Computed values

beta-Si3N4 (P6_3/m, no. 176), C-C pair (C_Si–C_Si), spin magnetic moments of 0 and 1 μB in charge states -2 and -3, respectively, metastable in charge state -2 | DFT (r2SCAN) (remark: it has rearranged away from the named sites; one charge is never the lowest (negative U); such values missed their lab check) | relaxation energy (charge -2, from the geometry of charge -3): 1.23 eV | relaxation energy (charge -3, from the geometry of charge -2): 2.31 eV
4H-SiC, H in an interstitial position complexed with a vanadium-for-Si substitution, at a cubic (k) Si lattice site, total spin moment 0 μB in the +2 charge state and 1 μB in the +1 charge state | HISS (remark: such values missed their lab check) | relaxation energy (charge +2, from the geometry of charge +1): 0.54 eV | Huang Rhys factor (charge +2, from the geometry of charge +1): 9.8 | effective phonon energy (charge +2, along the +2/+1 configuration coordinate): 50 meV | relaxation energy (charge +1, from the geometry of charge +2): 0.50 eV | Huang Rhys factor (charge +1, from the geometry of charge +2): 9.9 | effective phonon energy (charge +1, along the +2/+1 configuration coordinate): 45 meV
rhombohedral LaAlO3 (R-3c), Fe on Al's site, net spin 3 μB at charge +2 and 2 μB at charge +1 | hybrid DFT (HSE06) (remark: the spin is unsure; such values missed their lab check) | relaxation energy (charge +2, from the geometry of charge +1): 0.72 eV | Huang Rhys factor (charge +2, from the geometry of charge +1): 15 | effective phonon energy (charge +2, along the +2/+1 configuration coordinate): 35 meV | relaxation energy (charge +1, from the geometry of charge +2): 0.76 eV | Huang Rhys factor (charge +1, from the geometry of charge +2): 16 | effective phonon energy (charge +1, along the +2/+1 configuration coordinate): 37 meV
InAl7N8 (Cm, no. 8), O in an interstitial position, chemically ordered alloy | r²SCAN with HSE06 band edges (remark: a lower state may be missing) | relaxation energy (electron capture at charge +1): 1.21 eV | mean phonon energy (electron capture at charge +1): 82 meV | lower bound on the Huang Rhys factor (electron capture at charge +1): 14.7 | classical barrier to nonradiative capture (electron capture at charge +1): 1.05 eV
diamond (C), substitutional O, M_tot = 1 μ_B at q = -1, M_tot = 0 μ_B at q = -2 | HISS (remark: such values missed their lab check) | relaxation energy (charge -1, from the geometry of charge -2): 0.22 eV | Huang Rhys factor (charge -1, from the geometry of charge -2): 3.2 | effective phonon energy (charge -1, along the -1/-2 configuration coordinate): 67 meV | relaxation energy (charge -2, from the geometry of charge -1): 0.23 eV | Huang Rhys factor (charge -2, from the geometry of charge -1): 3.6 | effective phonon energy (charge -2, along the -1/-2 configuration coordinate): 65 meV
cubic In2O3, Tc-for-In substitution, In site with O coordination number 6 and average bond distance 2.19 Å, supercell moment 2 μB for charge +2, 3 μB for charge +1, metastable atomic arrangement for charge +1 | HISS (remark: such values missed their lab check) | relaxation energy (charge +2, from the geometry of charge +1): 1.21 eV | Huang Rhys factor (charge +2, from the geometry of charge +1): 27 | effective phonon energy (charge +2, along the +2/+1 configuration coordinate): 41 meV | relaxation energy (charge +1, from the geometry of charge +2): 1.37 eV | Huang Rhys factor (charge +1, from the geometry of charge +2): 32 | effective phonon energy (charge +1, along the +2/+1 configuration coordinate): 40 meV
zinc-blende SiGe, H-C pair (H_i–C_Si), alloy with ordered site occupancy, spin-only moment 1 μ_B at charge state 0, 0 μ_B at charge state -1, higher-energy metastable configuration at charge state -1 | HISS (remark: the same atoms are lower as another defect; such values missed their lab check) | relaxation energy (charge 0, from the geometry of charge -1): 0.23 eV | Huang Rhys factor (charge 0, from the geometry of charge -1): 14 | effective phonon energy (charge 0, along the 0/-1 configuration coordinate): 16 meV | relaxation energy (charge -1, from the geometry of charge 0): 0.16 eV | Huang Rhys factor (charge -1, from the geometry of charge 0): 11 | effective phonon energy (charge -1, along the 0/-1 configuration coordinate): 15 meV
wurtzite GaN (P63mc), Sc on Ga's site next to interstitial F, net spin 0 μB at charge +1 and 1 μB at charge 0 | DFT (r2SCAN) (remark: the same atoms are lower as another defect; one charge is never the lowest (negative U); one charge would lose its carrier to a band; from an extrapolated curve; such values missed their lab check) | relaxation energy (charge +1, from the geometry of charge 0): 1.20 eV | relaxation energy (charge 0, from the geometry of charge +1): 3.48 eV
HfO2 (Pca2_1, no. 29), C-for-O substitution, O site with Hf coordination number 4 and average bond distance 2.18 Å, supercell moment 1 μB for charge +5, 0 μB for charge +4 | hybrid DFT (HSE06) (remark: it has rearranged away from the named sites; one charge is never the lowest (negative U); an unsure charge correction; a lower structure may be missing; such values missed their lab check) | relaxation energy (charge +5, from the geometry of charge +4): 1.56 eV | Huang Rhys factor (charge +5, from the geometry of charge +4): 35 | effective phonon energy (charge +5, along the +5/+4 configuration coordinate): 40 meV | relaxation energy (charge +4, from the geometry of charge +5): 1.67 eV | Huang Rhys factor (charge +4, from the geometry of charge +5): 35 | effective phonon energy (charge +4, along the +5/+4 configuration coordinate): 44 meV
quartz (SiO2) (P3_221, no. 154), Ge-B pair (Ge_Si–B_Si), spin magnetic moments of 2 and 1 μB in charge states +1 and 0, respectively, metastable in charge state 0 | hybrid DFT (HSE06) (remark: from an extrapolated curve; such values missed their lab check) | relaxation energy (charge +1, from the geometry of charge 0): 0.93 eV | Huang Rhys factor (charge +1, from the geometry of charge 0): 24
diamond-cubic Ge (Fd-3m), Pd on Ge's site, net spin 0 μB at charge 0 and 1 μB at charge -1 | DFT (r2SCAN) (remark: the spin is unsure; such values missed their lab check) | relaxation energy (charge 0, from the geometry of charge -1): 0.05 eV | Huang Rhys factor (charge 0, from the geometry of charge -1): 5.2 | effective phonon energy (charge 0, along the 0/-1 configuration coordinate): 9 meV | relaxation energy (charge -1, from the geometry of charge 0): 0.04 eV | Huang Rhys factor (charge -1, from the geometry of charge 0): 4.8 | effective phonon energy (charge -1, along the 0/-1 configuration coordinate): 8 meV
c-Si, substitutional Pd | hybrid DFT (HSE06) (remark: unreliable, as a larger cell changes the relaxation energy greatly) | relaxation energy (electron capture at charge +1): 0.21 eV | mean phonon energy (electron capture at charge +1): 31 meV
wurtzite AlN (P6_3mc, no. 186), Sb-for-N substitution, M_tot = 0 μ_B at q = 0, M_tot = 1 μ_B at q = -1 | hybrid DFT (HSE06) (remark: from an extrapolated curve; such values missed their lab check) | relaxation energy (charge -1, from the geometry of charge 0): 1.19 eV | Huang Rhys factor (charge -1, from the geometry of charge 0): 25
h-BN (P63/mmc), Si on B's site, net spin 0 μB at charge +1 and 1 μB at charge 0 | DFT (r2SCAN) (remark: such values missed their lab check) | relaxation energy (charge +1, from the geometry of charge 0): 1.79 eV
rutile TiO2, Fe-for-Ti substitution, M_tot = 4 μ_B at q = 0, M_tot = 5 μ_B at q = -1 | DD-r²SCAN (remark: depends on the cell's size; from an extrapolated curve; such values missed their lab check) | relaxation energy (charge 0, from the geometry of charge -1): 1.03 eV | Huang Rhys factor (charge 0, from the geometry of charge -1): 24
alpha-Al2O3 (R-3c), Hg on Al's site, net spin 2 μB at charge +1 and 1 μB at charge 0 | DFT (r2SCAN) (remark: such values missed their lab check) | relaxation energy (charge +1, from the geometry of charge 0): 0.85 eV | Huang Rhys factor (charge +1, from the geometry of charge 0): 18 | effective phonon energy (charge +1, along the +1/0 configuration coordinate): 31 meV | relaxation energy (charge 0, from the geometry of charge +1): 0.92 eV | Huang Rhys factor (charge 0, from the geometry of charge +1): 20 | effective phonon energy (charge 0, along the +1/0 configuration coordinate): 32 meV
InGaZnO4 (P2/m, no. 10), O-Al pair (O_i–Al_Zn), ordered cations, spin moment of 0 μB in the +1 charge state and 1 μB in the 0 charge state, with the +1 state in a metastable geometry | hybrid DFT (HSE06) (remark: a lower electronic state was found; one charge is never the lowest (negative U); such values missed their lab check) | relaxation energy (charge +1, from the geometry of charge 0): 2.65 eV
rutile SnO2, Co-for-Sn substitution, M_tot = 2 μ_B at q = +1, M_tot = 1 μ_B at q = 0 | hybrid DFT (HSE06) (remark: the spin is unsure; such values missed their lab check) | relaxation energy (charge +1, from the geometry of charge 0): 0.54 eV | Huang Rhys factor (charge +1, from the geometry of charge 0): 11 | effective phonon energy (charge +1, along the +1/0 configuration coordinate): 35 meV | relaxation energy (charge 0, from the geometry of charge +1): 0.57 eV | Huang Rhys factor (charge 0, from the geometry of charge +1): 11 | effective phonon energy (charge 0, along the +1/0 configuration coordinate): 37 meV
quartz-type GeO2, missing O atom, M_tot = 0 μ_B at q = +2, M_tot = 1 μ_B at q = +1 | DD-r²SCAN (remark: one charge is never the lowest (negative U); an unsure charge correction; such values missed their lab check) | relaxation energy (charge +2, from the geometry of charge +1): 2.36 eV
zinc-blende GaAs (F-43m, no. 216), vacancy-C pair (v_Ga–C_As), spin magnetic moments of 0 and 1 μB in charge states 0 and -1, respectively, metastable in charge state -1 | HISS (remark: the same atoms are lower as another defect; the pair isn't bound at some charges; such values missed their lab check) | relaxation energy (charge 0, from the geometry of charge -1): 0.44 eV | Huang Rhys factor (charge 0, from the geometry of charge -1): 33 | effective phonon energy (charge 0, along the 0/-1 configuration coordinate): 13 meV | relaxation energy (charge -1, from the geometry of charge 0): 0.49 eV | Huang Rhys factor (charge -1, from the geometry of charge 0): 36 | effective phonon energy (charge -1, along the 0/-1 configuration coordinate): 14 meV
monoclinic ZrO2 (P21/c), interstitial C, net spin 0 μB at charge +2 and 1 μB at charge +1 | DFT (r2SCAN) (remark: one charge is never the lowest (negative U); such values missed their lab check) | relaxation energy (charge +2, from the geometry of charge +1): 1.51 eV | Huang Rhys factor (charge +2, from the geometry of charge +1): 30 | effective phonon energy (charge +2, along the +2/+1 configuration coordinate): 46 meV | relaxation energy (charge +1, from the geometry of charge +2): 1.11 eV | Huang Rhys factor (charge +1, from the geometry of charge +2): 21 | effective phonon energy (charge +1, along the +2/+1 configuration coordinate): 46 meV
HfSiO4 (I41/amd), F on O's site, net spin 1 μB at charge 0 and 0 μB at charge -1 | hybrid DFT (HSE06) (remark: one charge is never the lowest (negative U); such values missed their lab check) | relaxation energy (charge 0, from the geometry of charge -1): 1.84 eV | Huang Rhys factor (charge 0, from the geometry of charge -1): 39 | effective phonon energy (charge 0, along the 0/-1 configuration coordinate): 43 meV | relaxation energy (charge -1, from the geometry of charge 0): 1.91 eV | Huang Rhys factor (charge -1, from the geometry of charge 0): 33 | effective phonon energy (charge -1, along the 0/-1 configuration coordinate): 55 meV
zincite (ZnO), H-N pair (H_i–N_O), M_tot = 1 μ_B at q = +3, M_tot = 0 μ_B at q = +2 | hybrid DFT (HSE06) (remark: one charge is never the lowest (negative U); the pair isn't bound at some charges; such values missed their lab check) | relaxation energy (charge +3, from the geometry of charge +2): 1.10 eV | Huang Rhys factor (charge +3, from the geometry of charge +2): 32 | effective phonon energy (charge +3, along the +3/+2 configuration coordinate): 30 meV | relaxation energy (charge +2, from the geometry of charge +3): 1.34 eV | Huang Rhys factor (charge +2, from the geometry of charge +3): 39 | effective phonon energy (charge +2, along the +3/+2 configuration coordinate): 32 meV
HfZrO4 (Pc, no. 7), Cr-for-Hf substitution, M_tot = 3 μ_B at q = -1, M_tot = 4 μ_B at q = -2 | hybrid DFT (HSE06) (remark: such values missed their lab check) | relaxation energy (charge -1, from the geometry of charge -2): 1.45 eV | Huang Rhys factor (charge -1, from the geometry of charge -2): 30 | effective phonon energy (charge -1, along the -1/-2 configuration coordinate): 44 meV | relaxation energy (charge -2, from the geometry of charge -1): 1.42 eV | Huang Rhys factor (charge -2, from the geometry of charge -1): 36 | effective phonon energy (charge -2, along the -1/-2 configuration coordinate): 35 meV